{"compound": "tetragonal BaCaRh2Ge2", "space_group": "P4mm", "system": "substitutional silicon on the germanium site (Si_Ge) (site 2 of 2), 1 in 8", "method": "MACE-MPA-0 (machine-learned potential)", "substitutional energy [eV]": -0.27}
{"compound": "tetragonal Pd3Al", "space_group": "P4/mbm", "system": "neutral palladium monovacancy (V_Pd) (13-fold site), 32-atom cell, Pd-rich", "method": "PBEsol", "formation energy E_f [eV]": 1.65}
{"compound": "triclinic V8GaC4", "space_group": "P-1", "method": "r2SCAN-L", "density of states within about 0.4 eV of the Fermi energy [states/eV per atom]": 0.692}
{"compound": "InAl3PAs3", "space_group": "Pm", "system": "Se substituting for P (site 2 of 2), 1 in 4", "method": "HSE06", "calculated widest DOS gap near the Fermi level E_F [eV]": 1.783, "calculated occupied-unoccupied gap [eV]": 0.000}
{"compound": "EuGa4", "space_group": "I4/mmm", "system": "(100) surface, 4.3 Å film", "method": "r2SCAN", "total magnetic moment per atom [Bohr magnetons per atom]": 1.51}
{"compound": "orthorhombic Cs2Au4AsP", "space_group": "Amm2", "method": "r2SCAN", "formation energy from the elements [eV/atom]": -0.48}
{"compound": "rhombohedral Zr4P3S", "space_group": "R-3m", "system": "neutral phosphorus-on-sulfur antisite (P_S), 32-atom cell, from the pure elements", "method": "MACE-MPA-0 (machine-learned potential)", "formation energy E_f [eV]": 0.06}
{"compound": "hexagonal Zr4AuGaN2", "space_group": "P-6m2", "method": "HSE06", "density of states within about 0.4 eV of the Fermi energy [states/eV per atom]": 0.342}